DFT results

Formula	Case	Functional	Remark	Result
reduced-density amorphous InGaZnO$_4$ (ρ = 4.75 g cm⁻³)	Zn atom (bonded to 3 O at 1.84 to 2.00 Å), defect-free, quenched sample 8	r2SCAN with semicore states	such values missed their lab check; a learned potential made the glass	⁶⁷Zn NQCC (C_Q) 52.3 MHz
the reaction SiI* + H* → HI* + Si* on Si-terminated tetragonal WSi2(112)	-	optB88-vdW//rev-vdW-DF2	not checked against measurements	ΔE of reaction with adsorbates at infinite separation 1.43 eV
bare Si0.5Ge0.5(100), with buckled dimers (p(2×2))	SiCl4 adsorbed, 1.22 nm² cell, gas at 10 Pa	transition-state theory on HSE06-D3(BJ)//r2SCAN+rVV10	not checked against measurements; one random arrangement of the alloy	log10 of the equilibrium site occupancy (fraction of sites) by the intact molecule at 250 °C, neglecting reactions -6.1
dissociative attachment process e + RuI$_2$(CO)$_4$ → I⁻ + RuI(CO)$_4$ in the gas phase	-	PBE0-D3(BJ)//ωB97X-D3(BJ)	not checked against measurements	0 K thermochemical threshold energy -0.82 eV
the reaction Cu(iPr-amd)* → Cu(CH3CH(CH2)NC(CH3)NCH(CH3)CH3)* + H* on Al-terminated θ-CuAl2(001) precovered with 21.9 Cu per nm²	1.83 nm² cell, iPr-amd: N,N'-diisopropylacetamidinate	rev-vdW-DF2	this method missed its lab check on clean surfaces' barriers; the surface itself rearranges; counts from the reactant's rearranged layer; the top may be too high, as its layer is in a higher form than the reactant's; the layer is metastable	saddle-point energy with respect to the gaseous reactant -3.16 eV
gaseous Rh(SiH3)(CO)2	name: dicarbonyl(silyl)rhodium	B2GP-PLYP-D3(BJ)//ωB97X-D3(BJ)	not checked against measurements	vertical ionisation energy (VIE) 8.35 eV; first adiabatic ionization energy 8.10 eV; E(neutral) − E(anion) with both at the neutral equilibrium geometry 1.29 eV; adiabatic electron affinity E$_{ea}$ 1.60 eV; VDE (anion) 1.82 eV
aqueous-phase HF$_2$⁻-induced scission of the silicon–nitrogen bond in SiH(NH$_2$)$_2$-NHSiH$_3$ (a cluster representing hydrogen-rich nitride or polysilazane)	3 further explicit waters, etchant at 1 mol/L, associative path	ωB97M-V/C-PCM//B3LYP-D4	this method missed its lab check	Gibbs free energy of association of the separated reactants into the reactant complex at 25 °C 36.2 kJ mol⁻¹; Gibbs energy of activation Δ‡G for TS1 measured from the isolated reactants (formation of the Si-F bond, 25 °C) 52.6 kJ mol⁻¹; ΔG for forming the first intermediate, an adduct, from the separate reactants at 25 °C -23.0 kJ mol⁻¹; ΔG(separated reactants → transition state 2) for forming the Si–F bond at 25 °C 41.4 kJ mol⁻¹; relative free energy at 25 °C of the adduct formed as the second intermediate, with the sum of the isolated reactants set to zero 10.9 kJ mol⁻¹; ΔG(TS3, H transfer) vs. separated reactants at 25 °C 34.5 kJ mol⁻¹
single Ca atom on freestanding pristine monolayer WSe$_2$ in the 1H phase	where it lands	r2SCAN+rVV10	-	Q$_B$(Ca) 0.99 e; distance of closest approach between Ca and Se atoms 2.90 Å
gas-phase dissociative ionization e⁻ + PMe2(SMe) → PMe(SMe) + CH3⁺ + 2 e⁻	-	B2GP-PLYP-D3(BJ)//ωB97X-D3(BJ)	not checked against measurements	0 K thermochemical threshold energy 12.57 eV
gaseous AlCl2	name: aluminium dichloride	ωB97M-V//ωB97X-D3(BJ)	-	first adiabatic ionization energy 7.73 eV
gas-phase dissociative ionization e⁻ + Hf(NMe2)3(OEt) → Hf(NMe2)2(OEt)⁺ + NMe2 + 2 e⁻	-	PBE0-D3(BJ)//ωB97X-D3(BJ)	not checked against measurements	0 K thermochemical threshold energy 9.32 eV
clean (100) surface of TiN	reaction Ru(PhEt)(Et-chd) → Ru(PhEt)* + Et-chd* (Ru(PhEt)(Et-chd) = (1-ethyl-1,4-cyclohexadiene)(ethylbenzene)ruthenium) at a full inhibitor layer of bis(dimethylamino)dimethylsilane (bound by SiMe2(NMe2)2 → SiC4H12N* + C2H6N*; 1.1 per nm²), less one molecule per cell,, 1.78 nm² cell	r2SCAN+rVV10	not checked against measurements	ΔE$_{rxn}$ (separated reactants → adsorbed products) -2.07 eV